Computed values

Al contact on CdSe(0001)
functional: r2SCAN with HSE06 band edges
remark: this method failed a lab check: a barrier's change between two contacts on one III–V crystal; this method failed a lab check: a barrier's change between two nitrides or other such compounds on Si or Ge
n-SBH: -0.377 eV
p-SBH: 1.79 eV
experimental value: Al on CdSe: Schottky barrier for electrons = 0.36 eV (n-type)

Ni(111) bonded to Ca-terminated orthorhombic perovskite-type CaTiO₃(010)
functional: r2SCAN+rVV10 with HSE06 band edges
n-SBH: 1.00 eV